Simulation summary

Crystal & Symmetry & System & Theory & Result \\
\hline
Na6Zn(SO4)4·2H2O & #2 & - & HSE06 & calculated minimum direct energy gap 7.07 eV; calculated E_g^SOC 7.05 eV \\
MgSn(AsO4)2 & C2/m & 119Sn Mössbauer spectrum & r2SCAN & δ_IS (Sn, rel. to CaSnO3 or SnO2) 0.01 mm/s; Mössbauer quadrupole splitting of tin 0.70 mm/s; Sn-site V_zz -8.29 ×10²¹ V/m²; electric field gradient asymmetry η at the tin nucleus 0.32 \\
Na5AuO4 & C2/m & - & HSE06 & calculated minimum direct energy gap 3.46 eV; calculated E_g^SOC 3.30 eV; calculated direct gap E_g,dir with spin-orbit coupling included 3.48 eV \\
Br7Cu7P12S9 & #186 & - & r2SCAN & basal-plane hole effective mass 5.4 m₀; c-axis hole mass m_h,c 1.7 m₀ \\
ZrRhPdZn & F-43m & - & r2SCAN & unscreened plasma energy of the conduction electrons 5.12 eV; lowest plasmon excitation energy 13.48 eV; solar-weighted absorptance of an optically thick sample 44 %; visible light transmittance of a 10 nm film 35 %; average interband ε₂ between 800 and 2500 nm 28 \\
Ge3Ir4La2Mg & #115 & - & r2SCAN & unscreened plasma energy of the conduction electrons 3.70 eV; lowest of the three principal unscreened plasma energies 3.31 eV; lowest plasmon excitation energy 15.78 eV; solar-weighted absorptance of an optically thick sample 48 %; visible light transmittance of a 10 nm film 24 %; spectral width of the indefinite-permittivity range 0.00 eV \\
Au6BiGe2 & #12 & - & r2SCAN & volume 20 Å^3/atom \\
MgO10V5 & #1 & - & r2SCAN+U & C45 -7.4 GPa; C46 -9.7 GPa; C56 3.1 GPa \\
Ag4InMg3 & #123 & - & r2SCAN & imaginary part of the interband dielectric function at 3 eV 8.3; imaginary part of the interband dielectric function at 5 eV 2.0 \\
FeMn2MoO6 & #1 & - & r2SCAN+U & m_e* (16° from a*) 1.0 m₀; effective electron mass along a direction 35° from [010] 3.1 m₀; effective mass of electrons at an angle of 37° to the crystallographic c axis 7.2 m₀ \\
AuFePt2 & #166 & - & r2SCAN & Fe-site V_zz -3.45 ×10²¹ V/m²; electric field gradient asymmetry η at the iron nucleus 0.00 \\
ZnSc2Te4 & Fd-3m & - & HSE06 & calculated band gap 0.2 eV \\